Calculated properties

1. Hf$_{3}$ZrSeTe$_{7}$, Ta$_\text{Hf}$ center (site 1 of 3) in a sheet, 1 in every 12 substituted: DFT-r2SCAN work function 4.88 eV
2. tetragonal ZnAl$_{3}$ (P4/mmm): r2SCAN+D3(BJ)-ATM V/N 15.4 A^3/atom
3. orthorhombic ZrRhPdAu (Pmmm), Ag$_\text{Pd}$ center, 1 in every 8 substituted: DFT-r2SCAN near-Fermi-level density of states (DOS, window half-width ≈ 0.4 eV) 0.519 states/eV per atom
4. orthorhombic SrPtGa$_{3}$ (Cmcm), (100) surface, film thickness 12.6 Å: DFT-r2SCAN specific surface energy 1.18 J/m²
5. monoclinic Sr$_{2}$SbSnP (P2$_{1}$/m), (010) surface, film thickness 17.6 Å: DFT-r2SCAN computed VBM–CBM gap 0.43 eV
6. tetragonal Mg$_{3}$TaIr$_{4}$ (P4/mmm), Pt$_\text{Ir}$ center, 1 in every 16 substituted: OFR2 near-Fermi-level density of states (DOS, window half-width ≈ 0.4 eV) 0.230 states/eV per atom
7. triclinic LiInI$_{4}$O$_{12}$ (P$\bar{1}$), two-dimensional crystal, 2-layer-thick film: r2SCAN+D3(BJ) cleaving energy 0.59 J/m²
8. tetragonal RbMgAgTe$_{2}$ (I$\bar{4}$m2), (100) surface, film thickness 11.2 Å: DFT-PBEsol specific surface energy 0.46 J/m²
9. cubic RhNiAuIn (F$\bar{4}$3m), neutral v$_\text{Au}$ center, supercell size: 32 atoms: DFT-r2SCAN mean radial displacement of the defect's first coordination shell (positive outward) -0.033 angstrom, max. displacement of host atoms 0.073 angstrom
10. BaCa4Te5 (C2/m): DFT-PBEsol computed largest gap near E$_{F}$ 1.320 eV, computed energy separation between the highest filled and lowest empty states 1.320 eV
11. monoclinic NbW$_{3}$Se$_{6}$Te$_{2}$ (Pm), neutral v$_\text{W}$ center (site 3 of 3), supercell size: 24 atoms: DFT-r2SCAN (remark: doubtful: the cells may differ in a second way, such as a distortion that only some of them made, so their differences needn't come from the stated change) near-Fermi-level density of states (DOS, window half-width ≈ 0.4 eV) 0.407 states/eV per atom
12. orthorhombic Ca$_{2}$MgS$_{3}$ (Immm): r2SCAN+D3(BJ) (remark: doubtful) m$_{e}$* 0.43 m_0
13. monoclinic TiSn$_{2}$Pt$_{2}$Se$_{10}$ (C2/m), two-dimensional crystal, 2-layer-thick film: r2SCAN+D3(BJ)-ATM CBM depth below vacuum 5.44 eV
14. Cr4N (Fdd2), (010) surface, 4.6 Å film: DFT-PBEsol (remark: doubtful) specific surface energy 2.79 J/m²
15. orthorhombic Sc$_{2}$S$_{3}$ (Fddd), (010) surface, film thickness 5.1 Å: DFT-HSE06 ionization potential 6.34 eV
16. tetragonal Tl$_{2}$PtBr$_{4}$ (P4/mmm): DFT-r2SCAN V/N 34.7 A^3/atom
17. orthorhombic IrNi$_{5}$ (Amm2): TPSS (remark: doubtful: it includes the strain energy of another functional's geometry) heat of formation 0.06 eV/atom
18. tetragonal BaRh$_{4}$Sn$_{6}$ (I$\bar{4}$2m), (001) surface, film thickness 9.6 Å: optB88-vdW (remark: doubtful: it includes the strain energy of another functional's geometry) specific surface energy 0.87 J/m²
19. monoclinic Co$_{2}$Ni$_{2}$Si$_{3}$Ge$_{5}$ (Cm), neutral v$_\text{Ge}$ center (next to 2 Co, 2 Ge, 2 Ni and 5 Si), supercell size: 36 atoms: r2SCAN+rVV10 near-Fermi-level density of states (DOS, window half-width ≈ 0.4 eV) 0.309 states/eV per atom
20. orthorhombic MgCo$_{2}$P$_{2}$ (Fmmm): MACE-MPA-0 (machine-learned potential) B$_{0}$ 136 GPa
21. A15 Mo3Si (Pm-3n), In substituting for Si, 1 in 8: PET-MAD-S 1.6 (machine-learned potential) substitution energy 2.01 eV
22. tetragonal Sc$_{5}$RuNi$_{2}$ (I4/mcm), neutral v$_\text{Ni}$ center, 32 atoms per supercell, pure elements as reference: DFT-HSE06 (remark: doubtful: it includes the strain energy of another functional's geometry) formation enthalpy 1.14 eV
23. Ag5Cu (P-3m1): TM near-Fermi-level density of states (DOS, window half-width ≈ 0.4 eV) 0.258 states/eV per atom
24. orthorhombic ordered Cd$_{0.75}$Zn$_{0.25}$Te (Pmc2$_{1}$), neutral Cu$_\text{i}$ center, 32 atoms per supercell, pure elements as reference: DFT (LDA) (remark: doubtful: it includes the strain energy of another functional's geometry) formation enthalpy 1.70 eV